{"compound": "24R-ZnS", "system": "+3% equibiaxial strain in (112̄0), other strain components zero", "observed": "unstrained ZnS (phase not stated): hole mass 0.57 m_e (average weighted mass)", "method": "DFT (PBE)", "mh* (harmonic average over directions) [m_0]": 0.404, "E(ε) − E(0) [meV per atom]": 16.50, "⟨σ∥⟩ (tension positive) [GPa]": 4.332}
{"compound": "InGaN2", "space_group": "Pmc21", "system": "+1.5% uniaxial strain along [010]", "method": "DFT (PBEsol)", "remark": "without LO-TO splitting", "top zone-centre optical mode [1/cm]": 642}